Calculated properties

Crystal & Space group & Case & Method & Remark & Result & experimental value \\
\hline
B4 MgSe & - & +2.4% equibiaxial strain in (10$\bar{1}$0), other strain components zero & RS-DDH & - & computed E$_{gap}$ 3.86 eV & unstrained MgSe (zincblende, F-43m): band gap = 4.0 eV \\
Na$_{3}$YP$_{2}$O$_{8}$ & No. 12 & - & DFT-PBEsol & doubtful & hole effective mass (harmonic mean over directions) 3.659 m0 & - \\
HfTaTi2N4 & Pmmm & - & DFT-r2SCAN & - & V/N 10.4 Å³ per atom & - \\
TiTa2Si6 & C222 & - & DFT-HSE06 & - & computed E$_{gap}$ 0.00 eV & - \\
ScZn$_{2}$GaAl & No. 44 & using the LaZn$_{2}$GaAl cell parameters & DFT-r2SCAN & - & softest optical mode frequency at q = 0 (negative if unstable) 48.06 cm^-1 & - \\
AuLi$_{2}$Zn & No. 216 & - & DFT-r2SCAN & - & computed E$_{gap}$ 0.00 eV & - \\
Sc$_{2}$TiN$_{2}$ & No. 71 & using the Sc$_{2}$ZrN$_{2}$ cell parameters & PBEsol+DMFT & - & computed E$_{gap}$ 0.00 eV & - \\
CsRb2Na3As2 & R-3m & - & DFT (LDA) & - & highest phonon frequency at q = 0 for the cell used in the calculation 287.0 cm^-1 & - \\
La$_{2}$InAl & No. 123 & - & DFT-HSE06 & - & V/N 29.2 Å³ per atom & - \\
SrCa2Sb2 & P-3m1 & - & DFT-HSE06 & - & computed direct gap E$_{g}$,dir 2.379 eV & - \\
NaLa$_{2}$RbTe$_{4}$ & No. 10 & - & DFT-PBEsol & without LO-TO splitting & highest optical phonon frequency at Γ 152 cm^-1 & - \\
Co$_{2}$Si & No. 225 & using the Ir$_{2}$Si cell parameters & PBEsol+DMFT & - & maximum long-time d-shell magnetic moment in the paramagnetic phase 0.483 Bohr magnetons; largest equal-time local magnetic moment of any d shell 1.498 Bohr magnetons; quasiparticle mass renormalisation 1.823 & - \\